Calculated properties

formula & space group & system & functional & remark & result \\
\hline
Ga3AlO6 & Cm & +1% uniaxial strain along [010] & PET-MAD-S 1.6+D3(BJ) (machine-learned potential) & - & energy relative to the unstrained cell 0.894 meV/atom; uniaxial stress, positive in tension 2.857 GPa \\
trigonal ordered Sn$_{0.25}$Si$_{0.25}$Ge$_{0.5}$ & P3m1, no. 156 & uniaxially strained by -3% along [11$\bar{2}$0] & GFN1-xTB (tight binding) & - & energy relative to the unstrained cell 5.071 meV/atom; uniaxial stress, positive in tension -2.115 GPa \\
CdMgS2 & R3m & +1.5% biaxial strain in the (0001) plane & AM05 & - & energy relative to the unstrained cell 3.272 meV/atom; mean in-plane stress, positive in tension 1.417 GPa \\
SmPtSi3 & I4mm & -1% biaxial strain in the (001) plane & SevenNet-l3i5 (machine-learned potential) & - & energy relative to the unstrained cell 1.334 meV/atom; mean in-plane stress, positive in tension -1.203 GPa \\
tetragonal Na$_3$CuO$_3$ & P4$_2$/mnm, no. 136 & biaxially strained by +1.5% in the (110) plane & PBEsol & - & energy relative to the unstrained cell 2.089 meV/atom; mean in-plane stress, positive in tension 1.859 GPa \\
tetragonal SrAgSF & P4/nmm, no. 129 & uniaxially strained by -2.4% along [001] & PBEsol+D3(BJ) & - & energy relative to the unstrained cell 1.804 meV/atom; uniaxial stress, positive in tension -1.289 GPa \\
PtCoOSe & R3m & +0.75% uniaxial strain along [1-100] & MACE-MPA-0 (machine-learned potential) & doubtful: it relaxed to a cell whose proportions differ from the given one's by over 8% & energy relative to the unstrained cell -0.042 meV/atom; uniaxial stress, positive in tension -0.099 GPa \\
orthorhombic HfNiGeSi & Pmn2$_1$, no. 31 & biaxially strained by +2.4% in the (010) plane & SevenNet-0 (machine-learned potential) & doubtful: it relaxed to a cell whose proportions differ from the given one's by over 8% & energy relative to the unstrained cell 7.875 meV/atom; mean in-plane stress, positive in tension 3.235 GPa \\
SiGe & P3m1 & -2% uniaxial strain along [0001] & PET-OMAD-S (machine-learned potential) & - & energy relative to the unstrained cell 3.573 meV/atom; uniaxial stress, positive in tension -2.716 GPa \\
BaPbHf2O6 & P4/mmm & -1.5% biaxial strain in the (001) plane & MACE-MPA-0 (machine-learned potential) & - & energy relative to the unstrained cell 7.569 meV/atom; mean in-plane stress, positive in tension -5.695 GPa \\
CuAu-I ordered In$_{0.5}$Ga$_{0.5}$As & - & uniaxially strained by +3% along [110] & AM05 & - & energy relative to the unstrained cell 4.202 meV/atom; uniaxial stress, positive in tension 1.871 GPa \\
Pt3Zn3Sn2 & P-6m2 & +3% biaxial strain in the (0001) plane, other dimensions held & PET-OMat-S (machine-learned potential) & - & energy relative to the unstrained cell 14.68 meV/atom; mean in-plane stress, positive in tension 3.996 GPa \\
rhombohedral HfZr$_2$Nb$_2$O$_{10}$ & R$\bar{3}$m, no. 166 & biaxially strained by -2% in the (0001) plane & PBE & - & energy relative to the unstrained cell 6.706 meV/atom; mean in-plane stress, positive in tension -5.392 GPa \\
wurtzite GaAs & P6$_3$mc, no. 186 & uniaxially strained by +0.75% along [0001] & r2SCAN & - & energy relative to the unstrained cell 0.601 meV/atom; uniaxial stress, positive in tension 1.147 GPa \\
monoclinic AuTeI & P2$_1$/c, no. 14 & biaxially strained by -1.5% in the (010) plane & revPBE+D3(BJ) & doubtful: it includes the strain energy of another functional's geometry & energy relative to the unstrained cell -1.013 meV/atom \\
macedonite (PbTiO$_3$) & - & biaxially strained by +2.4% in the (001) plane & r²SCAN+rVV10 & - & energy relative to the unstrained cell 10.55 meV/atom; mean in-plane stress, positive in tension 5.957 GPa \\
VNbO4 & I-4m2 & -0.5% biaxial strain in the (100) plane & MACE-MPA-0 (machine-learned potential) & - & energy relative to the unstrained cell 0.420 meV/atom; mean in-plane stress, positive in tension -1.037 GPa \\
monoclinic ordered PtGe$_{0.125}$Si$_{0.875}$ & Pm, no. 6 & uniaxially strained by -3% along [001] & SevenNet-l3i5 (machine-learned potential) & - & energy relative to the unstrained cell 5.358 meV/atom; uniaxial stress, positive in tension -3.805 GPa \\
tetragonal ordered Hf$_{0.5}$Zr$_{0.5}$SiO$_4$ & I$\bar{4}$m2, no. 119 & biaxially strained by -1% in the (110) plane & MACE-MPA-0 (machine-learned potential) & - & energy relative to the unstrained cell 2.315 meV/atom; mean in-plane stress, positive in tension -3.304 GPa \\
ordered Zr$_{0.5}$Ti$_{0.5}$Te$_2$ & - & isolated sheet, +0.75% in-plane biaxial strain & MACE-MPA-0 (machine-learned potential) & - & energy relative to the unstrained cell 0.807 meV/atom; mean in-plane stress, positive in tension 0.386 N/m \\
InGaAlSb3 & Imm2 & -1% biaxial strain in the (100) plane & PET-OMat-S (machine-learned potential) & - & energy relative to the unstrained cell 1.731 meV/atom; mean in-plane stress, positive in tension -0.872 GPa \\
baddeleyite-type HfO$_2$ & - & uniaxially strained by -1.5% along [010] & PBE & - & energy relative to the unstrained cell 2.198 meV/atom; uniaxial stress, positive in tension -3.882 GPa \\
Li2HfWO6 & R3 & -3% uniaxial strain along [0001] & PBE & - & energy relative to the unstrained cell 6.358 meV/atom; uniaxial stress, positive in tension -6.025 GPa \\
monoclinic Bi$_3$SbSeTe$_5$ & Pm, no. 6 & uniaxially strained by -2.4% along [100] & PBE+D3(BJ) & - & energy relative to the unstrained cell 2.841 meV/atom; uniaxial stress, positive in tension -1.158 GPa \\
CuPt-ordered In$_{0.5}$Ga$_{0.5}$Sb & R3m, no. 160 & biaxially strained by -1% in the (0001) plane & PBEsol & - & energy relative to the unstrained cell 2.017 meV/atom; mean in-plane stress, positive in tension -1.008 GPa \\
monoclinic ordered Ta$_{0.5}$Nb$_{1.5}$AsBi & Cm, no. 8 & biaxially strained by -3% in the (010) plane & PBEsol & - & energy relative to the unstrained cell 20.88 meV/atom; mean in-plane stress, positive in tension -5.965 GPa \\
ScBi2FeO6 & R3 & -1% biaxial strain in the (0001) plane & SevenNet-0 (machine-learned potential) & - & energy relative to the unstrained cell 1.752 meV/atom; mean in-plane stress, positive in tension -2.115 GPa \\
rutile TiO$_2$ & P4$_2$/mnm, no. 136 & biaxially strained by +0.5% in the (001) plane & revPBE & - & energy relative to the unstrained cell 0.509 meV/atom; mean in-plane stress, positive in tension 1.496 GPa \\
cubic RhSn & P2$_1$3, no. 198 & uniaxially strained by +1% along [110] & PET-MAD-S 1.6 (machine-learned potential) & - & energy relative to the unstrained cell 0.815 meV/atom; uniaxial stress, positive in tension 1.426 GPa \\
rock-salt PbSe & Fm-3m & +1% biaxial strain in the (001) plane & revTPSS & - & energy relative to the unstrained cell 2.470 meV/atom; mean in-plane stress, positive in tension 1.335 GPa \\
GaAl3N4 & Pm & +3.6% uniaxial strain along [100], other dimensions held & PBEsol & - & energy relative to the unstrained cell 15.24 meV/atom; uniaxial stress, positive in tension 12.62 GPa \\
orthorhombic ordered In$_{0.5}$Ga$_{0.5}$P$_{0.75}$Sb$_{0.25}$ & Amm2, no. 38 & uniaxial [100] strain of -2.4%, laterally clamped & r2SCAN & - & energy relative to the unstrained cell 5.706 meV/atom; uniaxial stress, positive in tension -3.085 GPa \\